DFT results

Ag3Zn2F8 (C2/m) by r²SCAN => elastic constant (C11) 74.2 GPa, elastic constant (C12) 52.6 GPa, elastic constant (C13) 25.1 GPa, elastic constant (C22) 115 GPa, elastic constant (C23) 26.5 GPa, elastic constant (C33) 35.7 GPa
TiRuPtGa (I-4m2) by r²SCAN => electrons per atom (filled shells, Ti 3d) 2.8, band centre from the Fermi level (filled shells, Ti 3d) -2.77 eV, electrons per atom (filled shells, Ru 4d) 7.5, band centre from the Fermi level (filled shells, Ru 4d) -2.41 eV, electrons per atom (filled shells, Pt 5d) 8.9, band centre from the Fermi level (filled shells, Pt 5d) -4.41 eV
NiCuGa (Cm) by r²SCAN => unscreened plasma energy of free electrons 6.60 eV, least unscreened plasma energy over polarisations 5.93 eV, lowest plasmon 15.13 eV, plasmonic quality −ε1/ε2 at 633 nm 0.45, sunlight absorbed by an opaque piece 35 %, daylight through a 10 nm film 39 %
LaMg4Pd2 (Cmmm) by r²SCAN => quadrupole coupling size (Pd) 114 MHz, highest NQR line (Pd) 34.1 MHz